Simulation summary

bond scission of adsorbed NH$_2$N that gives NHN* and H* on rhodium (100) / harmonic transition-state theory on optB88-vdW//rev-vdW-DF2 (remark: the same calculation in rev-vdW-DF2 missed its lab check on barriers) / log10(k$_1$/s⁻¹), forward step, T = 200 °C: 5.0 / log10(k$_1$/s⁻¹), forward step, T = 300 °C: 6.2 / log10(k$_1$/s⁻¹), forward step, T = 400 °C: 7.0 / log10 of the reverse rate constant in s⁻¹ at 300 °C, per site at unit coverages: 0.9
CH$_3$OH* → CH$_2$OH* + H* on Mo(110) precovered with 3.6 PF$_3$/nm², A = 1.12 nm² / harmonic transition-state theory on RPBE//rev-vdW-DF2 / log10(k$_1$/s⁻¹), forward step, T = 200 °C: 4.8 / log10(k$_1$/s⁻¹), forward step, T = 300 °C: 6.1 / log10(k$_1$/s⁻¹), forward step, T = 400 °C: 7.1 / log10 of the reverse rate constant in s⁻¹ at 300 °C, per site at unit coverages: 2.7